First-principles data

## O5Sc6 (C2/m, #12), (010) facet, film thickness 9.4 Å
r²SCAN results
N(E) within ~0.2 eV of E_F: 0.589 states/eV per atom

## Au4CuGa, (010) thin film, thickness ≈ 11 Å, indexed as {001} in the underlying tetragonal cell
HSE results
WF: 4.91 eV

## S10Sn4Zr, substitutional P impurity at the S site (site 2 of 5) in a sheet, site fraction 1/20
TM results
remark: doubtful
E_vac − E_VBM: 6.34 eV

## Au3In3PdSn3 (P3m1, #156)
GGA-PBEsol results
formation enthalpy: -0.28 eV atom⁻¹

## Cs2AgNbSe4 (Fddd), W substituting for Nb, 1 in 4
GW (G0W0 from r²SCAN) results
computed largest gap near E_F: 1.761 eV
computed energy gap between occupied and unoccupied states: 1.308 eV

## CoLaSb2 (P4/nmm, #129), (101) facet, film thickness 8.0 Å
r²SCAN results
net magnetization: 0.30 μB/atom

## PbYb (P4/mmm, #123), (110) facet, film thickness 12.5 Å
HSE results
computed band gap: 0.00 eV

## As2BaLi2 (I4/mmm, #139)
LDA results
computed band gap: 0.00 eV

## Ruddlesden-Popper Ba2O4Zr (I4/mmm, #139), substitutional Si impurity at the O site (next to 1 Zr), site fraction 1/20
r²SCAN results
a: 4.216 angstrom
lattice constant c: 13.89 angstrom
mean dopant–nearest-neighbour distance: 2.795 angstrom
relative change in mean atomic volume: 4.102 %

## CaMnOS (Cmc21), (100) surface, 5.6 Å film
GGA-PBEsol results
remark: not the ground state
E_vac − E_CBM: 3.37 eV

## Y6PdIn2 (P-62m), Lu substituting for Y (14-fold site), 1 in 18
GGA-PBEsol results
N(E) within ~0.4 eV of E_F: 1.350 states/eV per atom

## Br12CSc7 (R3, #146), substitutional Cl impurity at the Br site (site 3 of 4), site fraction 1/24
r²SCAN results
substitutional energy: -0.45 eV

## NaS2Zr (R-3m, #166), (11-20) facet, film thickness 7.2 Å
r²SCAN+SOC results
surface formation energy: 0.83 J/m^2

## BaFeCoP2 (I-4m2), (100) surface, 5.6 Å film
GGA-PBEsol results
net magnetization: 0.23 μB/atom

## BaIn3Mg (I-4m2, #119), (100) facet, film thickness 9.5 Å
r²SCAN results
N(E) within ~0.2 eV of E_F: 0.425 states/eV per atom

## AgGaLa4 (P4/mcc, #124)
r²SCAN results
a: 8.060 angstrom
lattice constant c: 5.527 angstrom

## CdO2Zn (R3m, #160), substitutional Cl impurity at the O site (next to 3 Cd and 1 Zn), site fraction 1/16
r²SCAN results
substitutional energy: 1.28 eV

## Cd4SSe3 (C2/m, #12), (010) facet, film thickness 7.9 Å
r²SCAN+SOC results
computed band gap: 0.51 eV

## AuCu4Si (C2/m, #12), neutral Cu-on-Au antisite defect, 24 atoms/cell
HSE results
remark: doubtful
N(E) within ~0.4 eV of E_F: 0.290 states/eV per atom

## Au2CuTi (P4/mmm, #123)
LDA results
net magnetization: 0.00 μB/atom

## AlGeTe3 (Cmc21), sheet, 1 layer
LDA results
N(E) within ~0.2 eV of E_F: 0.422 states/eV per atom

## Ca2Ga3HfPt4 (P-4m2, #115), neutral Hf-on-Pt antisite defect (site 2 of 3), 30 atoms/cell
GGA-PBEsol results
N(E) within ~0.4 eV of E_F: 0.567 states/eV per atom

## As3HSr5 (P63/mcm, #193)
vdW-DF3-opt1 results
computed largest gap near E_F: 0.670 eV
computed energy gap between occupied and unoccupied states: 0.670 eV

## Pb3Sn2S4Se (I4mm), (110) surface, 11.7 Å film
BEEF-vdW results
remark: doubtful: it includes the strain energy of another functional's geometry
surface formation energy: 0.18 J/m^2

## NpSe (Fm-3m), (110) surface, 12.1 Å film
GGA-PBEsol results
net magnetization: 2.18 μB/atom

## Cr4VW3 (P4/mmm, #123), (110) facet, film thickness 10.5 Å
HSE results
N(E) within ~0.2 eV of E_F: 0.561 states/eV per atom

## HfPbSe4Tl2 (C2/c, #15), neutral Pb-on-Tl antisite defect, 32 atoms/cell
HSE results
remark: doubtful: a hybrid seldom loses a moment, so this one has probably kept a false state from its start
computed largest gap near E_F: 0.837 eV
computed energy gap between occupied and unoccupied states: 0.000 eV
total spin magnetic moment of the cell: 0.000 Bohr magnetons
largest local magnetic moment (spin contribution): 0.000 Bohr magnetons

## Cd3SSeTe (Cc, #9), substitutional Br impurity at the Te site, site fraction 1/6
r²SCAN+D3(BJ)-ATM results
computed largest gap near E_F: 1.015 eV
computed energy gap between occupied and unoccupied states: 0.000 eV

## Co2Se2Tl (I4/mmm, #139), (101) facet, film thickness 3.6 Å
HSE results
computed band gap: 0.00 eV

## F14In2Lu3Sc (Imm2, #44)
r²SCAN results
mean atomic volume: 15.9 Å^3/atom

## FeHfInRh (F-43m, #216), neutral Hf-on-In antisite defect, 32-atom cell, μ_i = μ_i(pure element)
BEEF-vdW results
remark: doubtful: it includes the strain energy of another functional's geometry
E_form: -0.70 eV

## FePt2 (P63/mmc, #194)
r²SCAN results
formation enthalpy: -0.24 eV atom⁻¹